Crystal	Symmetry	Functional	Remark	E_mix (ref. MgYCu and CdYCu, both P-62m) [meV atom⁻¹]
orthorhombic Mg2CdY3Cu3	#38	DFT (LDA)	doubtful: it includes the strain energy of another functional's geometry	-7.812